First-principles data

## CuMnN [P4/mmm], (001) surface plane
r²SCAN results
γ_surf: 1.23 J m⁻²

## Ti3BO [Pnma], (121) surface plane
r²SCAN results
γ_surf: 2.49 J m⁻²

## W3MnCo4B4 [Pm], (11-1) surface plane
r²SCAN results
γ_surf: 3.39 J m⁻²

## Ba3TeS2 [Pnma], (001) surface plane
r²SCAN results
γ_surf: 0.28 J m⁻²

## zinc-blende HgSe [F-43m], (110) surface
r2SCAN+rVV10 results
γ_surf: 0.31 J m⁻²

## CrNb5O4 [P4/mmm], (112) surface plane, treated as non-magnetic
r²SCAN results
γ_surf: 1.90 J m⁻²

## Ti4CrFeC4H2 [P4mm], (001) surface plane
GGA-PBEsol results
γ_surf: 2.43 J m⁻²

## La2Th3 [I4/mmm], (105) surface plane
r2SCAN+rVV10 results
γ_surf: 1.10 J m⁻²

## FeSi2 [Pnma], (011) surface, no spin
r²SCAN results
γ_surf: 1.60 J m⁻²

## Zn2Co3IrS8 [P-43m], (210) surface plane, treated as non-magnetic
r²SCAN results
remark: may be polar
γ_surf: 1.17 J m⁻²

## AsTeCl [Pnma], (100) surface plane
r2SCAN+rVV10 results
γ_surf: 0.28 J m⁻²

## Li3Be2As2Cl [I4/mmm], (107) surface plane
r²SCAN results
γ_surf: 0.44 J m⁻²

## VCo3Pd2 [C2/m], (001) surface plane
r²SCAN results
γ_surf: 1.85 J m⁻²

## NO2 [P1], (010) surface plane
r2SCAN+rVV10 results
remark: may be polar
γ_surf: 0.31 J m⁻²

## FeCoP [Pnma], (001) surface plane
r²SCAN results
γ_surf: 1.98 J m⁻²

## half-Heusler LiMgBi, (111) surface plane
r2SCAN+rVV10 results
remark: may be polar
γ_surf: 0.58 J m⁻²

## half-Heusler LiInSn [F-43m], (110) surface plane
r2SCAN+rVV10 results
γ_surf: 0.67 J m⁻²

## Ac2CoN2 [I4/mmm], (211) surface plane
GGA-PBEsol results
γ_surf: 1.03 J m⁻²

## HfTi2Cr3Ge3 [Amm2], (122) surface plane
GGA-PBEsol results
γ_surf: 2.21 J m⁻²

## CoNiB [Ima2], (233) surface plane
r²SCAN results
γ_surf: 2.58 J m⁻²

## Al2GeS [I-42d], (110) surface plane
r2SCAN+rVV10 results
γ_surf: 0.89 J m⁻²

## Fe2Pd3CuAl6 [Immm], (101) surface plane
r²SCAN results
γ_surf: 1.80 J m⁻²

## Sr4Ru2TeO12 [C2/m], (11-2) surface plane
r²SCAN results
remark: may be polar
γ_surf: 0.83 J m⁻²

## ScPd2Ga [Fm-3m], (211) surface plane
r²SCAN results
γ_surf: 1.50 J m⁻²